Calculated properties

r2SCAN+rVV10 predicts that a Si dangling bond (backed by two Si and one Ge, a model of the Pb1 centre) near the interface of SiO2 on Si0.75Ge0.25(001) strained to Si (1.0 Å into the Si0.75Ge0.25 from interface 1, total charge 0, reaction: Si• + H2S → Si-SH + H) (remark: one path at one site in one model; an end point may not be fully relaxed; the end is hardly a minimum; not checked against measurements) has an energy of the final state relative to the neutral dangling bond alone and H2S in the gas of 1.42 eV.